First-principles data

r²SCAN run on WCu2Co (space group R-3m) finished: E_form = 0.37 eV/atom
GGA-PBEsol run on UIrGa5 (space group P4/mmm, no. 123) finished: E_form = -0.42 eV/atom
optB88-vdW run on Pt5NiAs (space group P4/mmm, no. 123) (remark: doubtful: it includes the strain energy of another functional's geometry) finished: E_form = -0.07 eV/atom
r²SCAN run on NbAlF3 (space group Pm-3m, no. 221) finished: E_form = -1.59 eV/atom
RPA@r²SCAN run on SnSiP2 (space group I-42d, no. 122) finished: E_form = 0.06 eV/atom
GGA-PBEsol run on BaAu2GeS2Se2 (space group P2_12_12, no. 18) finished: E_form = -0.71 eV/atom
AM05 run on PbSnSe3 (space group P4/mbm, no. 127) finished: E_form = -0.25 eV/atom
MACE-MPA-0 (machine-learned potential) run on CaMg2Au2 (space group I4/mmm) finished: E_form = -0.62 eV/atom
MS1 run on MoW2S8 (space group P-3m1, no. 164) (remark: doubtful: it includes the strain energy of another functional's geometry) finished: E_form = -0.01 eV/atom
PET-OMat-S (machine-learned potential) run on NbNi5 (space group C2/m, no. 12) finished: E_form = -0.18 eV/atom
MACE-MPA-0 (machine-learned potential) run on anti-Ruddlesden–Popper Ca4As2O (space group I4/mmm, no. 139) finished: E_form = -1.76 eV/atom
PBEsol+D3(BJ) run on Ba9Te2SeC9 (space group P-62m, no. 189) (remark: doubtful: it includes the strain energy of another functional's geometry) finished: E_form = -0.42 eV/atom
DFT-LDA run on Hf3TiC2S2 (space group P-3m1), P-3m1 order with 20% unlike pairs (remark: doubtful: it includes the strain energy of another functional's geometry) finished: E_form = -1.56 eV/atom
GGA-PBEsol run on Ti4MoRu3 (space group P4/mmm, no. 123) finished: E_form = -0.58 eV/atom
SevenNet-0+D3(BJ) (machine-learned potential) run on C7H7FO4 (space group P-1, no. 2) finished: E_form = -0.67 eV/atom
DFT-LDA run on In3Al5As3Sb5 (space group R3m, no. 160) (remark: doubtful: it includes the strain energy of another functional's geometry) finished: E_form = -0.18 eV/atom